{"formula": "Al2O3 film on the As-terminated In0.5Ga0.5As(001) substrate", "case": "model's 27 Al atoms bonded to four O in the amorphous Al2O3 in a stack", "xc": "PBEsol on HSE06 geometries", "remark": "atoms' shifts narrowly missed their lab check; one small model of the interface; the alloy is an ordered stand-in; the frozen core made Al's shifts 12% off in test molecules", "average Al 2p binding-energy shift in the initial-state approximation, referenced to the mean of the aluminum atoms inside the amorphous Al2O3 [eV]": -0.04, "minimum Al 2p binding energy shift without final-state screening, measured from the average line inside the amorphous Al2O3 [eV]": -0.68, "highest initial-state Al 2p CLS from the average line in the interior of the amorphous Al2O3 [eV]": 0.74}
{"formula": "α-cristobalite SiO2(101) with 4.9 single silanols per nm²", "case": "reaction O-SiMe2(NMe2)* + NH2 → O-SiMe2(NMeCH2)* + NH3 (hydrogen abstraction by a radical; following O-H* + SiMe2(NMe2)2 → O-SiMe2(NMe2)* + HNMe2; the grafted Si is bonded to one O of the surface), 1.63 nm² cell", "xc": "ωB97M-V//r2SCAN+rVV10", "remark": "not checked against measurements", "adsorption energy prior to reaction, negative for binding [eV]": -0.08, "reaction energy with both reactants and products at infinite separation [eV]": -0.63, "pre-desorption reaction energy, from separated reactants to adsorbed products [eV]": -0.78, "desorption energy of the gaseous product [eV]": 0.15}
{"formula": "gas-phase dissociative ionization e⁻ + BCl3(NCMe) → BCl3 + MeCN⁺ + 2 e⁻", "case": "NCMe: acetonitrile", "xc": "r2SCAN-D4//ωB97X-D3(BJ)", "remark": "not checked against measurements", "reaction threshold energy from thermochemistry at 0 K [eV]": 12.03}
{"formula": "the gas-phase dissociative electron attachment e⁻ + PtHMe3 → PtMe3⁻ + H", "xc": "ωB97M-V//ωB97X-D3(BJ)", "remark": "not checked against measurements", "reaction threshold energy from thermochemistry at 0 K [eV]": 0.32}
{"formula": "Al-for-Ir substitution at the Σ5 (310)[001] symmetric tilt grain boundary in IrAl of CsCl type", "case": "one antisite atom per 0.85 nm², most stable site", "xc": "DFT (r2SCAN)", "d_min(Al-Ir) at the antisite atom [Å]": 2.41, "shortest Al-Al bond length at the antisite atom [Å]": 2.64, "Bader charge of the antisite Al atom [e]": 1.72, "atomic volume of the Al antisite from Voronoi tessellation [Å³]": 15.3}
{"formula": "ceria (CeO2)", "sg": "Fm-3m", "case": "F on O's site", "xc": "hybrid DFT (HSE06)", "remark": "this method missed its lab check on levels", "300 K emission peak width (FWHM) for capture of a VBM hole by the 0 charge state [eV]": 0.56}
{"formula": "Zn at the Cu(111)/Ta2N(0001) coincidence interface (trigonal Ta2N, Ta-terminated)", "case": "0.72 nm² of interface per solute atom, surface cell ratio 13:9, relative rotation 13.9°, residual Ta2N strain -1.2% / -1.2%", "xc": "DFT (r2SCAN)", "remark": "this method missed its lab check; an idealized interface, with no sites tried inside the Ta2N; the conductor would break within itself first", "solute-induced change in the work of separation per solute atom in the Rice-Wang model, solute on the Cu side after fracture (negative = embrittling) [eV]": -0.19, "W_sep(segregated) − W_sep(clean), solute on the Cu free surface [J/m2]": -0.04}
{"formula": "gas-phase dissociation NbMe2 → NbMe + CH3", "xc": "r2SCAN-D4//ωB97X-D3(BJ)", "remark": "not checked against measurements", "bond dissociation energy D_0 [eV]": 2.62}
{"formula": "the gas-phase reaction ZnCl(NHtBu) → ZnCl + NHtBu", "xc": "ωB97M(2)//PBE0-D3(BJ)", "remark": "not checked against measurements", "enthalpy of bond dissociation at 298 K [kJ/mol]": 327.1}
{"formula": "amorphous In-Zn oxide (In:Zn = 1:1)", "case": "O atom (bonded to 2 In and 2 Zn at 1.89 to 2.21 Å), defect-free, quenched sample 2", "xc": "r2SCAN with semicore states", "remark": "such values missed their lab check; a learned potential made the glass", "electric quadrupole coupling constant C_Q of the O-17 nucleus [MHz]": -2.08}
{"formula": "OH-terminated α-Al2O3(0001) with 15.3 bridging OH nm⁻²", "case": "loss peak (mostly the O-H stretch of hydrogen-bonded OH bonded to two Al and Hf; the higher in wavenumber of 2 such) in the infrared difference spectrum (after less before, reacting groups only, field normal to the surface, 20 cm-1 line width) of the step O-H* + O-HfCl3* → (O)2HfCl2* + HCl (earlier: HfCl4 binds at O-H and loses Cl as HCl), 1.4 nm² surface cell", "xc": "r2SCAN+rVV10", "remark": "not checked against measurements; the product may have lower forms", "IR intensity loss per cell (equivalent single line of the same peak height) [km/mol]": 5.1}
{"formula": "beta-silicon carbide", "case": "Nb substitutional on C, defect charge +1, Nb in a relaxed off-site position, scattering by free carriers excluded, 1e20 defects per cm³", "xc": "HSE06 (partly with r2SCAN force constants) + T-matrix and Boltzmann transport", "remark": "the same calculation in r2SCAN missed its lab check on dopants that give free carriers; may not be converged in the phonon mesh; from a small supercell, whose images affect the defect strongly", "lattice thermal conductivity κ_L at 300 K in the mass-only approximation for defect scattering [W/mK]": 219}
{"formula": "Cl atom adsorbed on the surface of a freestanding 1T-HfS2 monolayer", "xc": "rev-vdW-DF2", "remark": "not checked against measurements", "ΔH_f(q = 0) vs Cl2 gas [eV]": 0.48}
{"formula": "wurtzite AlN co-doped with Be (8.33% of cation sites) and Hf (8.33% of cation sites)", "case": "unstressed, disorder represented by a single Al40Be4Hf4N48 quasirandom cell", "xc": "hybrid DFT (HSE06)", "c-axis longitudinal acoustic velocity with piezoelectric stiffening [km s⁻¹]": 8.87}
{"formula": "a-GaZnO (Ga:Zn = 1:2)", "case": "O atom (bonded to 1 Ga and 3 Zn; 3.27 Å from the defect) at interstitial H (charge +1; as a hydroxyl; nearest metals Zn at 2.5 Å, Zn at 2.5 Å, Zn at 2.5 Å, Zn at 2.9 Å and Ga at 2.9 Å)", "xc": "HSE06 on r2SCAN geometries", "remark": "such values missed their lab check; a learned potential made the glass", "electric quadrupole coupling constant C_Q of the O-17 nucleus [MHz]": -2.46}
{"formula": "bare W(110) slab", "case": "reaction Hf(MeCp)2Me(OMe) → C14H19HfO* + H* (by C-H scission; Hf(MeCp)2Me(OMe) = methoxo(methyl)bis(methylcyclopentadienyl)hafnium) at a full inhibitor layer of butylphosphonic acid (bound by BuPO3H2 → PC4H10O3* + ½ H2; 5.4 per nm²), less one molecule per cell,, surface cell area 1.48 nm²", "xc": "optB88-vdW//r2SCAN+rVV10", "remark": "not checked against measurements; from a constrained structure, not a true saddle; the reference layer relaxed to a lower form", "energy of the transition state with respect to the separated reactants [eV]": 3.85, "E_TS − E_IS, with the adsorbed state as initial state (IS) [eV]": 4.71, "transition-state energy difference between the inhibited and uninhibited surfaces (inhibited − uninhibited, each at its best site) [eV]": 6.08}
{"formula": "carbon", "sg": "Fd-3m", "case": "Ti interstitial defect, charge-neutral", "xc": "r2SCAN + T-matrix", "remark": "not checked against measurements", "ν_res for phonon scattering [THz]": 9.8}
{"formula": "Si0.5Ge0.5 (001) 2x1, clean, fully strained to Si, in-plane strain −2.0%", "case": "reaction PH3(g) → PH2* + H* (dissociative adsorption) at the two atoms of one dimer (bare Ge and bare Ge), 2.36 nm² supercell", "xc": "HSE06-D3(BJ)//r2SCAN+rVV10", "remark": "r2SCAN+rVV10 missed its lab check on barriers; one random arrangement of the alloy", "E_TS − E(separated reactants) [eV]": -0.11, "reverse activation barrier E_a(rev) [eV]": 1.50}
{"formula": "gaseous WO2(NH2)⁻", "case": "singlet, anion of: amidodioxotungsten", "xc": "ωB97X-D3(BJ)", "zero point energy (ZPE) [eV]": 0.826, "harmonic wavenumber of the lowest-frequency vibration [cm-1]": 118, "highest ν_harm [cm-1]": 3693}
{"formula": "layered hexagonal AlN doped with 16.7 cat% In, held flat", "case": "lattice-matched in plane to wurtzite (0001), biaxially strained by 0%, one SQS supercell (Al40In8N48)", "xc": "HSE06 on r2SCAN+rVV10 geometries", "remark": "not checked against measurements", "valence-band maximum (VBM) position vs. that of the WZ film, with energies lined up at the anions [eV]": 1.10, "conduction band minimum relative to that of the wurtzite film, aligned at the anions [eV]": 0.57}
{"formula": "wurtzite Zn0.67Mg0.33O with Hf on 4.17% of the cation sites and compensating vacancies on 4.17% of the cation sites", "case": "stress-free, one quasi-random Zn28Mg16Hf2O48 cell", "xc": "DFT (LDA)", "remark": "not checked against measurements", "c-axis longitudinal acoustic velocity with piezoelectric stiffening [km s⁻¹]": 5.57}
{"formula": "first intermediate in the H3PO4-assisted hydrolysis of the Si-N bond of the silicon nitride cluster model Si(NHSiH3)3-NH2 in aqueous solution", "case": "3 further explicit waters, etchant at 1 mol/L, associative path; at this point: adduct", "xc": "ωB97M-V/SMD//B3LYP-D4", "Wiberg bond index of the Si–N bond to the leaving group": 0.40, "net atomic charge of the silicon centre from intrinsic atomic orbitals [e]": 1.70, "IAO partial charge of the leaving nitrogen atom [e]": -0.76, "Wiberg bond index of the newly formed Si–O bond": 0.46}
{"formula": "wurtzite AlN co-doped with Mg (25% of cation sites) and Ge (25% of cation sites)", "case": "0 GPa, Al24Mg12Ge12N48 quasirandom supercell, single configuration, one polar domain", "xc": "r2SCAN+rVV10", "remark": "not checked against measurements", "piezoelectric tensor element e33 [C/m2]": 1.28, "piezoelectric tensor element e31 [C/m2]": -0.53, "piezoelectric tensor element e15 [C/m2]": -0.32, "e31,f [C/m2]": -0.91}
{"formula": "gas-phase dissociation Ta(NtBu)H3⁻ → TaH3 + NtBu⁻", "xc": "ωB97M-V//ωB97X-D3(BJ)", "remark": "not checked against measurements", "0 K dissociation energy [eV]": 7.05}